Calculated properties

Formula; Space group; System; Method; Remark; Work function [eV]
ZrTa3Ga2; No. 42; (110) surface plane, thickness t = 8.9 Å; BEEF-vdW; -; 4.18
GaN; -; slab cut parallel to the (110) plane, film thickness ~8 Å; DFT-PBEsol; -; 4.75
CuSe2; No. 194; (0001) surface plane, thickness t = 9.7 Å; r²SCAN+rVV10; -; 6.28
Al; -; slab cut parallel to the (0001) plane, film thickness ~14 Å; rMS-RPBEl; -; 3.85
Ag8Sn; No. 139; (001) surface plane, thickness t = 6.1 Å; DFT (LDA); -; 4.61
Y5HfP6; C2/m; (010) surface, 5.9 Å film; DFT (LDA); -; 3.61
Zr4InGeN2; P-6m2; (11-20) surface, 8.1 Å film; r²SCAN+SOC; -; 3.25
FeCoNi; No. 62; (001) surface plane, thickness t = 14.9 Å; optPBE-vdW; -; 4.42
HfTiNi2; No. 11; (100) surface plane, thickness t = 4.7 Å; DFT-PBEsol; -; 3.90
Ti2Mo3Si3; No. 72; (010) surface plane, thickness t = 9.7 Å; DFT (r2SCAN); -; 4.58
W2SeTe3; -; neutral tellurium-on-selenium antisite defect (Te_Se) in a sheet, 36-atom simulation cell; DFT (LDA); doubtful; 4.68
Ti3V2C5; C2/m; (010) surface, 6.3 Å film; DFT-PBEsol; -; 4.16
Ti2In5; No. 127; (100) surface plane, thickness t = 5.0 Å; v2-sregTM; -; 3.96
RuPt; No. 187; (11-20) surface plane, thickness t = 4.1 Å; rMS-RPBEl; -; 4.91
Co3NiCu2; P-6m2; (11-20) surface, 3.7 Å film; DFT (r2SCAN); -; 4.46
IrCu; No. 129; (110) surface plane, thickness t = 7.7 Å; hybrid DFT (HSE06); -; 5.10